ωB97X-D3(BJ) run on gaseous Se(OH)(OtBu), name: (tert-butoxo)(hydroxo)selenium finished: shortest center-to-ligand Se-O distance = 1.766 Å, largest Se–O separation between centre and ligand = 1.787 Å, O–Se–O valence angle = 101 deg